Calculated properties

Task: estimate the PBE0-D3(BJ) result for the gas-phase reaction ZnMe(acac) → ZnMe + acac (acac: acetylacetonato) (remark: not checked against measurements).
Answer: bond dissociation enthalpy at 298 K 396.5 kJ/mol and reaction entropy at 298 K and 1 bar 176 J/(mol K)